DFT results

compound	symmetry	system	theory	remark	result	experiment
InGaAl2Se6	Cm	-	HSE06@PBE	-	computed bandgap 2.08 eV	-
Co$_{2}$Ni$_{2}$PdPt	P3m1	-	r2SCAN+rVV10	-	electronic density of states near the Fermi level (within about 0.2 eV) 1.006 states/eV per atom; degree of spin polarisation around E$_{F}$ -71.14 %; largest local magnetic moment (spin contribution) 2.097 μB	-
NbS$_{8}$W$_{3}$	Imm2	-3% biaxial strain parallel to (010)	r2SCAN+D3(BJ)	-	longest S bond length in the first coordination shell 2.430 Å; perpendicular strain ε$_{⊥}$ along the (010) normal 0.987 %	-
CuNaNb$_{2}$O$_{6}$	R3	-	AM05	-	computed lowest direct bandgap 0.942 eV	-
Al4P3As	R3m	+1% uniaxial strain along [11-20], other dimensions held	DFT (PBEsol)	-	average distance from each atom to its closest neighbor 2.382 Å; shortest Al–X distance (X in the first shell) 2.373 Å; longest Al bond length in the first coordination shell 2.459 Å	-
SrHgF3	R3c	-	PET-MAD-S 1.6 (machine-learned potential)	-	lowest optical phonon frequency at Γ (imaginary shown as negative) -241.8 cm⁻¹	-
Ge$_{4}$SSe$_{2}$Te	Pm	-	DFT-LDA	doubtful: it includes the strain energy of another functional's geometry	ΔE$_{f}$ -0.16 eV per atom	-
TiO2(B)	C2/m	-	DFT (PBEsol)	-	effective mass of electrons 2.00 mₑ	TiO2 (anatase, I41/amd): electron mass = 1 m_e (single crystal)
AsGaInSb	Pmm2	under uniaxial strain of -1% in the [010] direction	PET-OMat-S (machine-learned potential)	without LO-TO splitting	highest-frequency Γ mode without LO–TO splitting 211 cm⁻¹	-
AlCu$_{2}$GaS$_{4}$	I-4	-	PBE+D3(BJ)	-	reciprocal of the direction-averaged inverse hole effective mass 0.520 mₑ	-
Au$_{2}$CdLiPt$_{4}$	Pmmm	+1.2% biaxial strain parallel to (001)	WC	-	electronic density of states near the Fermi level (within about 0.2 eV) 0.499 states/eV per atom	-
PtPdSi	F-43m	+3% biaxial strain in the (001) plane, other dimensions held	r2SCAN+rVV10	-	electronic density of states near the Fermi level (within about 0.2 eV) 0.415 states/eV per atom; avg. Fermi velocity v$_{F}$ 7.308 10⁵ m/s	-
BaH2	Fm-3m	-	DFT (PBEsol)	-	computed bandgap 0.93 eV	-
OZn	R-3m	constrained to the NiO lattice	rigid-ion Morse (force field)	-	bulk modulus 175 GPa	unstrained OZn (hexagonal, P63mc): bulk modulus = 143 GPa (polycrystal, 293 K)
Ge$_{2}$N$_{8}$Si$_{2}$SnZr	Pm	-1.5% biaxial strain parallel to (010)	DFT (PBE)	-	E$_{strain}$ 5.668 meV/atom; ⟨σ$_{∥}$⟩ (tension positive) -4.504 GPa	-
TaTiW$_{6}$	Pmmm	+1.6% biaxial strain parallel to (001)	WC	-	electronic density of states near the Fermi level (within about 0.2 eV) 0.525 states/eV per atom	-
HfO$_{6}$Sr$_{2}$Ti	P4/mmm	-	mBJ	doubtful	effective mass of electrons 0.93 mₑ	-
Re1 S2 Se2 W1	P-6m2	+0.75% biaxial strain in the (0001) plane	optB88-vdW	-	atomic volume 19.7 Å^3/atom	-
defect chalcopyrite CdGa$_{2}$Te$_{4}$	-	-	DFT-LDA	-	effective mass of electrons 0.09 mₑ	-
Ti3ZrO8	Pmm2	-	r2SCAN+rVV10	doubtful	effective mass of electrons 1.49 mₑ	-
CoNiCu2	P4mm	-3.6% biaxial strain in the (001) plane, other dimensions held	PET-OMat-S (machine-learned potential)	-	E$_{strain}$ 37.53 meV/atom; ⟨σ$_{∥}$⟩ (tension positive) -16.34 GPa	-
MoO$_{6}$W	-	2D form, in-plane ε$_{xx}$ = ε$_{yy}$ = +1%	hybrid DFT (HSE06)	doubtful	ionisation energy 9.86 eV	-
SrTiO3	Amm2	-	GW (G0W0 from PBE)	-	computed bandgap 3.41 eV	SrTiO3 (Pm-3m): band gap = 3.2 eV (298 K)
HfO$_{6}$Pb$_{2}$Zr	P4/mmm	at a pressure of 3 GPa	HSE06@PBE	-	computed bandgap 3.51 eV	-
zinc-blende GaP	F-43m	-	PET-OMat-S (machine-learned potential)	-	ΔE$_{f}$ -0.42 eV per atom	formation enthalpy = -102.5 kJ/mol, or -0.5312 eV/atom (zincblende, 300 K)
CCrNW	R3m	-	AM05	-	electronic density of states near the Fermi level (within about 0.2 eV) 0.275 states/eV per atom; avg. Fermi velocity v$_{F}$ 3.875 10⁵ m/s; degree of spin polarisation around E$_{F}$ -65.21 %; largest local magnetic moment (spin contribution) 1.181 μB	-
MoS$_{2}$Se$_{2}$W	P-6m2	+1.5% biaxial strain parallel to (0001)	PET-OMat-S+D3(BJ) (machine-learned potential)	without LO-TO splitting	highest-frequency Γ mode without LO–TO splitting 446 cm⁻¹	-
BiInSe$_{2}$Te	R3m	-	PBE+D3(BJ)	-	reciprocal of the direction-averaged inverse hole effective mass 0.287 mₑ	-
Ba$_{2}$MoO$_{6}$Zr	Fm-3m	-	DFT (r2SCAN)	-	net magnetic moment μ 0.20 μB per atom	-
Nb$_{3}$Ru$_{4}$Ti	Cmmm	under uniaxial strain of +2% in the [100] direction	DFT (PBEsol)	-	electronic density of states near the Fermi level (within about 0.2 eV) 1.033 states/eV per atom	-
HfSi2	Fddd	-	AM05	-	electronic density of states near the Fermi level (within about 0.2 eV) 0.300 states/eV per atom; Hill shear modulus 113.9 GPa; Hill Young's modulus E$_{H}$ 273.3 GPa; ν$_{H}$ 0.200; longitudinal wave speed c$_{L}$ in a polycrystal 6.045 km s⁻¹; polycrystalline transverse sound velocity 3.701 km s⁻¹	-
SnMoS4	P-6m2	+1.2% biaxial strain in the (0001) plane	r2SCAN+rVV10	-	atomic volume 20.5 Å^3/atom	-